Calculated properties

N-type carriers in AgZn2GaO4 [I-42m, No. 121] was studied in HSE06 + spin-orbit coupling, where its S (900 K, doping 1e+18 cm⁻³) equals -461 μV K⁻¹, its S (900 K, doping 1e+19 cm⁻³) equals -267 μV K⁻¹ and its S (900 K, doping 1e+20 cm⁻³) equals -104 μV K⁻¹.
Within r2SCAN+rVV10, KYTe2 [R-3m, No. 166] (for T = 300 K) is found to have a median phonon MFP for thermal transport of 19 nm, a median group speed of heat-conducting phonon modes of 1.6 km s⁻¹ and a median lifetime of heat-carrying phonons of 12 ps.
Within r2SCAN + spin-orbit coupling, CaSn5Se6 [C2/m, No. 12] (remark: The undoped crystal's own electrons and holes change the coefficient by 10 μV/K or more up to 10¹⁹ per cm³ at 600 K and up to 10¹⁹ at 900 K, and the second set's often at heavier doping and lower temperature too. Those values hang on the gap, and on giving electrons and holes the same relaxation time. r2SCAN usually makes a gap too narrow. HSE06 gives these bands a gap of 0.35 eV) is found to have an undoped electrical conductivity over relaxation time along the best-conducting direction at room temperature of 0.012 ×10¹⁸ per Ω m s, an undoped electrical conductivity over relaxation time along the best-conducting direction at 600 K of 0.39 ×10¹⁸ per Ω m s, an undoped electrical conductivity over relaxation time along the best-conducting direction at 900 K of 1.9 ×10¹⁸ per Ω m s, an undoped electrical conductivity over relaxation time along the second principal axis at room temperature of 0.0096 ×10¹⁸ per Ω m s, an undoped electrical conductivity over relaxation time along the second principal axis at 600 K of 0.32 ×10¹⁸ per Ω m s and an undoped electrical conductivity over relaxation time along the second principal axis at 900 K of 1.6 ×10¹⁸ per Ω m s.
Within HSE06 + spin-orbit coupling, holes in CaSn2O5 [Cmcm] is found to have a S (300 K, doping 1e+18 cm⁻³) of 722 μV K⁻¹, a S (300 K, doping 1e+19 cm⁻³) of 523 μV K⁻¹, a S (300 K, doping 1e+20 cm⁻³) of 326 μV K⁻¹ and a S (300 K, doping 1e+21 cm⁻³) of 141 μV K⁻¹.